Calculated properties

At the DFT-PBEsol level, site-exchange disorder in trigonal intermetallic Ni₂Al₃ (No. 164) (chemical long-range order 0.75 on a scale from 0 for random to 1 for ordered) shows a density ρ of 4.80 g/cm3 and a relative volume difference from the pristine crystal with the same number of sites (uncertain by 0.5 percentage points or more) of 1.9 %.
According to ωB97M-V//ωB97X-D3(BJ), the gas-phase dissociation HfClBr3⁻ → HfClBr2⁻ + Br (remark: not checked against measurements) has a ΔE_diss(0 K) of 4.40 eV.
According to DFT-r2SCAN, vacancy-mediated Ti diffusion in tetragonal intermetallic CuAl₂ (No. 140) (substituting for Al, as a complex with a vacant Al site) (remark: this method missed its lab check) has a Q at fixed vacancy concentration of 0.66 eV.
According to PBE0-D3(BJ)//ωB97X-D3(BJ), the gas-phase dissociation ZnMe(dmae) → Zn(dmae) + CH3 (dmae: 2-dimethylaminoethoxo) (remark: not checked against measurements) has a bond cleavage energy at 0 K of 3.10 eV.
At the HSE06 on r2SCAN geometries level, an O atom (bonded to 3 Zn; 3.81 Å from the defect) at interstitial H (charge -1; as H on metal; nearest metals Zn at 1.7 Å, In at 1.9 Å, Zn at 2.6 Å, Zn at 2.8 Å and Zn at 3.2 Å) in amorphous In-Zn oxide (In:Zn = 1:3) (remark: such values missed their lab check; a learned potential made the glass; usually not the lowest form at this charge) shows an oxygen-17 quadrupolar coupling C_Q of -2.64 MHz.
According to harmonic transition-state theory on rev-vdW-DF2, the reaction NH3* → NH2* + H* on Mo(110) precovered with 10.7 O per nm² (1.12 nm² cell) (remark: this method missed its lab check on clean surfaces' barriers; the layer rearranges into a lower form than its reference; the layer has a lower arrangement that the search missed; the barrier may be too high, as the path starts above the reactants' lowest state) has a log10 of the backward rate constant in site⁻¹ s⁻¹ at 300 °C and unit coverages of 0.1.
At the PBEsol ΔSCF on r2SCAN+rVV10 geometries level, a Hf atom (in C13H17Hf; bonded to 11 C, and to O of the surface) of the adsorbed product of the step O-H* + Hf(MeCp)2Me(OMe) → O-Hf(MeCp)2Me* + MeOH on hydroxylated monoclinic HfO2(-111), with 2.3 terminal OH and 2.3 bridging OH per nm² (coverage 0.76 per nm²) (remark: its lab check passed, but had no case like this; its calibration, in a metal, may not carry over; the product may have lower forms; less sure for a transition metal in a compound) shows a Hf 4f7/2 binding energy (referenced to the vacuum level of the adsorbate-free surface, calibrated to one measured line) of 20.32 eV.
At the PBEsol ΔSCF on r2SCAN+rVV10 geometries level, a C atom (in C2H6In; bonded to 3 H and In; one of 2 alike) of reacted InMe3 (split into C2H6In (on O) and CH3 (on Si)) on dried amorphous SiO2, with strained, exposed Si and 1.4 free OH per nm² (coverage 0.69 per nm²) (remark: not checked against measurements; one small patch, and a learned potential made the glass; the surface is metastable, as it has a lower form; other products may be lower) shows a C 1s core-level shift relative to C bonded to 3 H and In in gas-phase InMe3 of 0.29 eV.
According to HSE06-D3(BJ)//r2SCAN+rVV10, the ligand transfer F* + TiCl4 → Cl* + TiFCl3, which hands Cl to the added Al atom (originally bonded to 5 F) on α-AlF3(01-12) with one added AlF3 unit (1.92 nm² cell) (remark: r2SCAN+rVV10 missed its lab check on barriers; a higher saddle may lie on the way; a lower path may exist; the barrier may be largely the molecule's release from another site) has an activation energy from the adsorbed state of 1.70 eV, an ETS − E_separated reactants of 0.15 eV, an ETS − E_products(ads) of 1.79 eV and an overall barrier height with desorption, max(Ej − Ei) for state j after state i of 1.72 eV.
At the LAK level, orthorhombic Hf₂Ni₃Si₄ (hafnium nickel silicide) (No. 64) (r²SCAN meta-GGA geometry, axes labelled b, c, a from longest to shortest) shows a Fermi velocity averaged over the Fermi surface of 4.26 ×10⁵ m/s.
According to rev-vdW-DF2, the transfer of AlCl₃ from the crystal to the gas phase (layered solid with C2/m symmetry and 2 formula units per primitive unit cell) (remark: this method missed its lab check on differences between like compounds; probably too high, as the crystal has no thermal expansion or disorder) has a sublimation entropy ΔS_sub at 298 K and 1 bar of 203 J/(mol K).
At the r2SCAN+rVV10 level, interstitial N in As2Se3 (C2/m) (remark: this charge state isn't settled) shows a dNN(N–As) at q = +3 of 1.84 Å, a dNN(N–Se) at q = 0 of 1.79 Å and a dNN(N–Se) at q = -1 of 1.81 Å.